crystal  system  functional  remark  stable charge state throughout the Si band gap [e]
N dangling bond (backed by two Si) with added F near the interface of nitrided SiO2 on Si(001)  z = 2.0 Å into amorphous SiO2, with z = 0 at interface 2  r²SCAN  one site in one model; shallow levels aren't counted; a lower structure may be missing  0.00